hexagonal AlRu₇ (space group P6̄m2) was studied in GGA-PBEsol, where its electrical resistivity at 300 K equals 12 micro-ohm cm.
Ba2TiSnO6 (space group Fm-3m) was studied in HSE06, where its V/N equals 13 Å³/atom.
Ag4Hg2Si2Te5Se3 (space group P1) was studied in HSE06 (remark: doubtful: it includes the strain energy of another functional's geometry), where its ΔH_mix relative to Ag₂HgSiTe₄ (Pmn21) and Ag₂HgSiSe₄ (Pmn21) equals 7.909 meV/atom.
rhombohedral As₈Ga₇In (space group R3m) was studied in HSE12s, where its theoretical minimum vertical band gap equals 1.001 eV.
Within PBEsol+DMFT, orthorhombic HfO₄V₂ (space group Imma) is found to have a largest paramagnetic-state d-shell local moment at long times of 2.829 μ_B and a highest instantaneous on-site magnetic moment of the d electrons of 2.931 μ_B.
triclinic Cd₂S₃SeSi (space group P1) (same cell size and shape as Hg₂SiSeS₃) was studied in GGA-PBEsol, where its theoretical bandgap equals 1.8 eV.
hexagonal Ag₃Ga₂Sr (space group P6/mmm) (same cell size and shape as SrPt₃Ga₂) was studied in SCAN, where its electronic DOS in a window of about ±0.2 eV centered on the Fermi energy equals 0.470 states/eV per atom.
tetragonal AuTa₂Zn (space group P4/mmm) was studied in HSEsol (remark: without LO-TO splitting), where its top zone-centre optical mode equals 237 cm-1.
Within GGA-PBEsol, rhombohedral H₆PdPt (space group R3̄) is found to have an electronic DOS in a window of about ±0.2 eV centered on the Fermi energy of 0.133 states/eV per atom.
Within BEEF-vdW, orthorhombic Ag₃AuLa₂Si₄ (space group C222) (pressurized to 3 GPa) is found to have a V/N of 20 Å³/atom.
Within HSE06, Co4HfGa3 (space group Im-3m) is found to have a theoretical bandgap of 0.0 eV.
CaGeIn4Se8 (space group R3m) was studied in SevenNet-0 (machine-learned potential), where its V/N equals 29 Å³/atom.
Within r²SCAN+SOC, NiAs-type ScTe (space group P63/mmc) (+1.5% uniaxial strain along [11-20]) is found to have an electronic DOS in a window of about ±0.2 eV centered on the Fermi energy of 0.787 states/eV per atom, an elastic strain energy of 1.391 meV/atom and a uniaxial normal stress (compression negative) of 0.898 GPa.
Within r²SCAN, tetragonal Ag₂Ca₄CoCuN₂ (space group I4/mmm) (same cell size and shape as Sr₄CoCuAg₂N₂) (remark: without LO-TO splitting) is found to have a top zone-centre optical mode of 731 cm-1.
orthorhombic NiPt₂W (space group Pmmm) was studied in EAM (force field), where its V/N equals 15 Å³/atom.
Within r²SCAN, orthorhombic AsCuNa₂ (space group Cmcm) (-1% [001] uniaxial strain) is found to have a theoretical bandgap of 0.9 eV.